First-principles data

Formula & Symmetry & System & Theory & Remark & Highest optical phonon frequency at Γ [1/cm] \\
\hline
ordered Mg$_{0.25}$Zn$_{0.75}$S & P3m1 & ε$_{biax}$ = +0.75% in the (0001) plane & r2SCAN+D3(BJ) & without LO-TO splitting & 398 \\
Ti2Sn3O10 & P42/mnm & - & rigid-ion Morse (force field) & without LO-TO splitting & 872 \\